Simulation summary

crystal  theory  remark  relative energy E_rel (reference: Cmc21 structure) [meV/atom]
alpha-SnO  SevenNet-l3i5 (machine-learned potential)  doubtful: it includes the strain energy of another functional's geometry  -116.0